Computed values

Ru(0001), with a quarter layer of O in hcp hollows (2×2), surface Ru atom (bonded to 9 Ru, and to Ru of the adsorbate; 1.2 Å below the adsorbate-free surface's top heavy atom) beside reacted (benzene)(1,3-cyclohexadiene)ruthenium (split into C6H8Ru (on O and Ru) and C6H6 (with no bond to the surface)), coverage 0.99 per nm² | r²SCAN on r²SCAN+rVV10 geometries (remark: other products may be lower) | Bader charge of Ru (ground state) 0.00 e | Bader charge of Ru (with the core hole, counting its charge) -0.30 e